Simulation summary

r²SCAN predicts that N on the O site (next to 5 Hf and 1 Zr) in triclinic Hf3ZrO (P1) (substituted fraction x = 1/6) has an a-axis lattice constant of 5.626 Å, a b lattice parameter of 6.062 Å, a unit-cell parameter c of 6.062 Å, an average distance from the dopant site to its 6 nearest neighbors of 2.228 Å and a relative variation of the volume per atom of 0.202 %.
DFT-LDA predicts that Al on the Ga site in hexagonal Mg2RhGa (P6_3/mmc) (substituted fraction x = 1/8) (remark: doubtful: it includes the strain energy of another functional's geometry) has a ΔE_sub of -0.07 eV.
HSEsol+SOC gives a slab cut parallel to the (001) plane of Y2PtSi (roughly 7 angstroms thick, using the ordered phase's crystallographic axes) a vacuum work function of 2.57 eV.
HISS predicts that monoclinic CsZnInP2 (C2/m) has a computed lowest direct bandgap of 1.941 eV.
r²SCAN predicts that the hexagonal radium oxide(11-20) surface (P6_3/mmc) (film 11.6 angstroms in thickness) has an ionization potential of 2.04 eV.
r²SCAN predicts that the monoclinic Ta10W(001) surface (C2/m) (film 12.3 angstroms in thickness) has a density of electronic states g(E) within roughly 0.2 eV on either side of the Fermi level of 1.193 states/eV per atom.
HSEsol predicts that rhombohedral CdInSbSe (R3m) has a computed electronic band gap of 0.30 eV.
r²SCAN predicts that Na on the Li site in trigonal Li2CuAs (P-3m1) (substituted fraction x = 1/36) has a ΔE_sub of 0.71 eV.